Bi2 Cl2 Se1 Te1 (P3m1) by r2SCAN+rVV10 shifted to the HSE06 gap → calculated onset above band gap 0.25 eV, onset of direct absorption at 10 per μm 2.79 eV, direct absorption at 589 nm 1.1 per μm, efficiency of an ideal solar cell 0.5 μm thick by direct absorption 20.9 %
BiCrTaO6 (Cmm2) by r2SCAN+U → volume 12.2 Å³ per atom
Au3 Pd1 Sr2 Zn4 (P-4m2) by DFT-r2SCAN → mean Bader basin volume (Sr) 19.0 Å³, mean Bader basin volume (Pd) 22.9 Å³, mean Bader basin volume (Au) 28.0 Å³, mean Bader basin volume (Zn) 15.8 Å³
Ba1 O3 Si1 (R-3m) by DFT-r2SCAN → electrons per atom (filled shells, Ba 5p) 5.9, band centre from the valence band top (filled shells, Ba 5p) -10.49 eV, electrons per atom (filled shells, Si 3p) 0.9, band centre from the valence band top (filled shells, Si 3p) -5.01 eV, electrons per atom (filled shells, O 2p) 5.2, band centre from the valence band top (filled shells, O 2p) -2.77 eV
ScZrAu2Ga2 (P-6m2) by DFT-r2SCAN → colour CIELAB (L*) 77, colour CIELAB (a*) 1, colour CIELAB (b*) 5, colour CIELAB (C*) 5
K2ReBrCl6 (P1) by r2SCAN+rVV10 → sizes of spin moments (with spin-orbit coupling, Re) 1.37 μB, sizes of spin moments (with spin-orbit coupling, Br) 0.26 μB
La2 Rh1 Ru3 Si4 (P-4m2) by DFT-r2SCAN → states at the Fermi level 0.43 per eV per atom
AuZn2 (Pnma) by DFT-r2SCAN → electrons per atom (filled shells, Au 5d) 9.8, band centre from the Fermi level (filled shells, Au 5d) -5.26 eV, electrons per atom (filled shells, Zn 3d) 10, band centre from the Fermi level (filled shells, Zn 3d) -7.72 eV